r2SCAN meta-GGA gives hexagonal Mn4Sb3As (No. 187) (remark: doubtful: it includes the strain energy of another functional's geometry) an energy of mixing from MnSb and MnAs in the P63/mmc structure of 27.21 meV/atom.